Calculated properties

With PBEsol on HSE06 geometries, we obtain for a substitutional Mn impurity at the Ga site in gallium nitride (charge 0, spin 2, about C3v symmetry, nucleus: N with 1 Mn at 1.91 Å and 3 Ga at 1.97 to 1.98 Å, 1.91 Å from the atom with the most spin) an a$_{iso}$(¹⁴N) of -2.39 MHz, a ¹⁴N anisotropic hyperfine constant b (A∥ = a + 2b) of -1.18 MHz, a ¹⁴N NQCC of 0.64 MHz and a ∫(ρ↑ − ρ↓) dV over the atom's Voronoi cell of -0.014 electrons.
With r2SCAN on HSE06 geometries, we obtain for a N antisite on the O site in disilicon dinitride oxide (Cmc2$_{1}$, orthorhombic) (charge +1, spin 1, about Cs symmetry, nucleus: N with 3 Si at 1.69 to 1.74 Å, 2.73 Å from the atom with the most spin, mean of 2 alike) (remark: HSE06, which gave the structure, may spread the hole too far; in a test radical the isotropic part was over 25% off the all-electron value) an a$_{iso}$(¹⁴N) of 4.83 MHz and a ¹⁴N anisotropic hyperfine constant b (A∥ = a + 2b) of 2.84 MHz.
Calculations on N on Al's site in wurtzite AlN (P63mc) (charge -2, spin 1, about Cs symmetry, nucleus: N with 1 N at 1.33 Å and 3 Al at 1.92 to 1.93 Å, 1.33 Å from the atom with the most spin) with DFT-HSE06 yield an a$_{iso}$(¹⁴N) of -0.27 MHz, a ¹⁴N anisotropic hyperfine constant b (A∥ = a + 2b) of -3.85 MHz, a ¹⁴N NQCC of 2.12 MHz, an asymmetry parameter η of 0.21, a ∫(ρ↑ − ρ↓) dV over the atom's Voronoi cell of 0.302 electrons and an integrated s spin density inside the atomic PAW sphere of 0.003 electrons.
With DFT-HSE06, we obtain for interstitial Si in β-silicon nitride (charge -1, spin 1/2, about Cs symmetry, nucleus: N with 3 Si at 1.73 to 1.75 Å, 2.96 Å from the atom with the most spin, mean of 2 alike) an a$_{iso}$(¹⁴N) of 3.16 MHz, a ¹⁴N anisotropic hyperfine constant b (A∥ = a + 2b) of 1.13 MHz, a ¹⁴N NQCC of -2.51 MHz, an asymmetry parameter η of 0.03, a ∫(ρ↑ − ρ↓) dV over the atom's Voronoi cell of 0.028 electrons and an integrated s spin density inside the atomic PAW sphere of 0.001 electrons.